Simulation summary

[rev-vdW-DF2] dissociation of adsorbed CH3N(CH3)CH2CHN(CH3)CH3 into adsorbed CH3N(CH3)CH2CHN(CH2)CH3 and H on the Al/Co-terminated CoAl(110) surface (remark: this method missed its lab check): forward activation barrier from the adsorbed reactant = 0.45 eV
[optB88-vdW//rev-vdW-DF2] RhO(CH2CHCHCH2)* → RhO* + CH2CHCHCH2* on Rh(211) (remark: the same calculation in rev-vdW-DF2 missed its lab check): forward activation barrier from the adsorbed reactant = 0.31 eV
[r2SCAN+rVV10//rev-vdW-DF2] the reaction RuCl(CO)* → RuCl* + CO* on Ru(0001) (remark: the same calculation in rev-vdW-DF2 missed its lab check): forward activation barrier from the adsorbed reactant = 0.46 eV
[optB88-vdW//rev-vdW-DF2] scission of surface-bound CCCCC into surface-bound CCCC and a carbon adatom on Ir(111) (remark: the same calculation in rev-vdW-DF2 missed its lab check): forward activation barrier from the adsorbed reactant = 1.48 eV
[r2SCAN+rVV10//rev-vdW-DF2] the reaction CCNH2* → CCNH* + H* on Ni/Si-terminated NiSi(111) (remark: the same calculation in rev-vdW-DF2 missed its lab check): forward activation barrier from the adsorbed reactant = 1.10 eV
[RPBE//rev-vdW-DF2] bond scission of adsorbed Ni(PF3)4 that gives Ni(PF3)3* and PF3* on the Si-terminated (111) surface of NiSi2 (remark: only an estimate, as no saddle converged; the reactant is unbound in this method, so this means little): forward activation barrier from the adsorbed reactant = 1.70 eV
[optB88-vdW//rev-vdW-DF2] cyclo[C(CHC)CCCHCHCH]* → cyclo[C(CC)CCCHCHCH]* + H* on Mo(321) (remark: the same calculation in rev-vdW-DF2 missed its lab check): forward activation barrier from the adsorbed reactant = 1.04 eV
[RPBE//rev-vdW-DF2] reaction Si2Cl6* → 2 SiCl3* on Si-terminated C49-TiSi2(021) (axes a < c < b) (remark: only an estimate, as no saddle converged; further bonds break past the saddle; the reactant is unbound in this method, so this means little): forward activation barrier from the adsorbed reactant = 1.35 eV
[optB88-vdW//rev-vdW-DF2] reaction AlH(Cp)* → AlH* + (Cp)* on Al/Rh-terminated RhAl(110) (remark: the same calculation in rev-vdW-DF2 missed its lab check): forward activation barrier from the adsorbed reactant = 0.22 eV
[RPBE//rev-vdW-DF2] *CH3CHC → *CH2CHC + *H on TaSi2(10-12) (Si-terminated): forward activation barrier from the adsorbed reactant = 0.99 eV
[rev-vdW-DF2] the reaction SiHCl* → SiH* + Cl* on Co/Si-terminated CoSi(100) (remark: this method missed its lab check): forward activation barrier from the adsorbed reactant = 0.16 eV
[optB88-vdW//rev-vdW-DF2] H loss from cyclo[CCCH2CHCHCCHCH]* to the surface, giving cyclo[CCCH2CHCCCHCH]* + H*, on Al/Ir-terminated IrAl(110) (remark: the same calculation in rev-vdW-DF2 missed its lab check): forward activation barrier from the adsorbed reactant = 1.12 eV
[rev-vdW-DF2] ligand detachment step on Al3Ta(110) with Al termination (Ta(CH3C(CH2)CH3)F4* → TaF4* + CH3C(CH2)CH3*) (remark: this method missed its lab check; the barrier may be too low, as DFT didn't follow the whole path): forward activation barrier from the adsorbed reactant = 0.82 eV
[RPBE//rev-vdW-DF2] elementary step C2H4* → 2CH2* on Al3Sc(111) (Al/Sc-terminated): forward activation barrier from the adsorbed reactant = 1.41 eV, transition-state energy relative to the gas-phase reactant = 1.15 eV
[optB88-vdW//rev-vdW-DF2] *SiCl2F2 → *SiCl2F + *F on CoSi2(111) (Si-terminated) (remark: the same calculation in rev-vdW-DF2 missed its lab check): forward activation barrier from the adsorbed reactant = 1.14 eV, transition-state energy relative to the gas-phase reactant = 0.72 eV
[RPBE//rev-vdW-DF2] the reaction N(CH3)2* → CH3N* + CH3* on Al-terminated γ-TiAl(110): forward activation barrier from the adsorbed reactant = 1.95 eV
[r2SCAN+rVV10//rev-vdW-DF2] SiH2CH3(ads) → CH3(ads) + SiH2(ads) on HfSi(210) (Si termination, cell axes b < c < a) (remark: the same calculation in rev-vdW-DF2 missed its lab check; the barrier may be far too high, as the path may not begin at the reactant's lowest pose): forward activation barrier from the adsorbed reactant = 1.32 eV
[r2SCAN+rVV10//rev-vdW-DF2] formation of MoO* and Cl* from MoOCl* on the Mo/N-terminated β-Mo2N(001) slab (remark: the same calculation in rev-vdW-DF2 missed its lab check; the saddle has no imaginary mode on a rigid slab): forward activation barrier from the adsorbed reactant = 1.21 eV
[RPBE//rev-vdW-DF2] reaction Pt(cyclo[CCHCHCHCH])* → Pt* + cyclo[CCHCHCHCH]* on Si-terminated PtSi(011) (axes b < a < c) (remark: the saddle has no imaginary mode on a rigid slab): forward activation barrier from the adsorbed reactant = 0.57 eV
[r2SCAN+rVV10//rev-vdW-DF2] reaction CuO(cod)* → Cu(cod)* + O* on Cu(111), cod: 1,5-cyclooctadiene (remark: the same calculation in rev-vdW-DF2 missed its lab check; the saddle has no imaginary mode on a rigid slab; the top lies below the separated reactants or products): forward activation barrier from the adsorbed reactant = 0.08 eV
[RPBE//rev-vdW-DF2] *SiCl2I2 → *SiClI2 + *Cl on Mo3Si(110) (Si-terminated) (remark: the barrier may be too low, as DFT didn't follow the whole path): forward activation barrier from the adsorbed reactant = 0.42 eV, transition-state energy relative to the gas-phase reactant = -0.18 eV
[optB88-vdW//rev-vdW-DF2] reaction CHC* → C2* + H* on Si-terminated ZrSi2(021) (axes c < a < b) (remark: the same calculation in rev-vdW-DF2 missed its lab check): forward activation barrier from the adsorbed reactant = 1.27 eV
[RPBE//rev-vdW-DF2] cleavage of iodine from surface-bound SiClI3, with SiClI2 and I both staying adsorbed, on tetragonal MoSi2(112) terminated by silicon (remark: an adsorbate has partly split; the saddle is mainly another motion than the bond's breaking; further bonds break past the saddle): forward activation barrier from the adsorbed reactant = 0.18 eV